Simulation summary

1. bare TiN(100), F atom (in F5W; bonded to W) of the adsorbed product of the step WF6 → WF5* + F*, coverage 0.86 per nm²: r2SCAN+rVV10 (remark: the program warned about the relaxation's electronic state; the product may have lower forms) d(F–W) 1.88 Å, z coordinate relative to the highest non-hydrogen atom of the slab without adsorbate 3.9 Å